formula & space group & case & method & E_surf [J m-2] \\
\hline
Li3Ba2NbN4(100) slab & C2/c & - & r2SCAN+rVV10 & 0.90 \\
NdMg2Ga4 & Immm & (015) surface & r²SCAN & 0.91 \\
Hf3Pd3Al2(113) slab & Cmcm & - & r²SCAN & 1.70 \\
TiP-type HfAs(10-12) slab & - & - & r²SCAN & 1.41 \\